Computed values

normal spinel MgAl2O4, -0.5% (110) biaxial strain / DFT (PBEsol) / theoretical direct band gap: 5.258 eV